DFT results

PET-MAD-S 1.6 (machine-learned potential) run on Pb5Se4Te (R-3m), at 8 GPa (remark: without LO-TO splitting) finished: top optical phonon = 181 cm⁻¹
r2SCAN run on As2Ga7Sb5 (R3m, #160) finished: energy of formation = -0.27 eV per atom
revTPSS run on ordered In0.75Al0.25P0.75As0.25 (R3m, #160), same cell size and shape as In3AlP3Sb finished: calculated smallest direct gap = 0.716 eV
r2SCAN run on Rh2CuTi3 (Cmmm), on the lattice of Rh2CuAl3 finished: mean distance to the nearest neighbour = 2.554 Å, mean distance from the Ti site to its 8 nearest neighbours = 2.578 Å